- S3 Se1 Sn4 (Pm), holes: HSE06 + spin-orbit coupling max. power factor/τ (T = 600 K) 17 ×10¹⁰ W/(m K² s)
- tetragonal mercury oxide: DFT-r2SCAN main component Vzz of the EFG tensor at Hg 6.10 ×10²¹ V/m², electric field gradient asymmetry η at the mercury nucleus 0.00, magnitude of the Hg quadrupole coupling constant 57.1 MHz, frequency of the uppermost Hg NQR line 28.5 MHz
- Ba4Au3Ge20 (Pm-3n), 197Au Mössbauer spectrum: DFT-r2SCAN Au quadrupole splitting -0.41 mm/s, main component Vzz of the EFG tensor at Au -3.83 ×10²¹ V/m², electric field gradient asymmetry η at the gold nucleus 0.00
- SrY2O4(100)/CrGeTe3(0001) interface: r2SCAN+rVV10 with HSE06 band edges VBO (SrY2O4 − CrGeTe3) -0.50 eV, CBO (SrY2O4 − CrGeTe3) 4.25 eV